melt-quenched amorphous InGaZnO4 (quench rate 3 K/ps), O atom (of a hydroxyl; neighbours Zn at 1.97 Å (which has 4 O), Zn at 1.99 Å (5 O); H at 0.972 Å; 0.97 Å from the defect) at interstitial H (charge +1; as a hydroxyl; nearest metals Zn at 2.4 Å, Zn at 2.5 Å, In at 2.7 Å, Ga at 2.7 Å and Zn at 2.8 Å); r²SCAN with half a core hole (remark: such values missed their lab check; a learned potential made the glass; includes a lasting rearrangement of the glass); oxygen K-edge absorption threshold shift ΔE relative to the same atom in the absence of the defect 2.48 eV; ΔE_centroid (O K-edge XAS, relative to the same atom without the defect) 1.61 eV